Simulation summary

amorphous InGaZnO4 (a-InGaZnO4), Ga atom (bonded to 4 O; 3.80 Å from the defect) at an O vacancy (charge 0; the missing O was bonded to 3 In and 1 Ga; nearest metals In at 1.5 Å, In at 2.1 Å, Ga at 2.5 Å, In at 2.8 Å and Ga at 3.5 Å); DFT (r2SCAN) (remark: such values missed their lab check; a learned potential made the glass); quadrupole coupling C_Q of ⁷¹Ga: 10.3 MHz; field-gradient asymmetry η: 0.53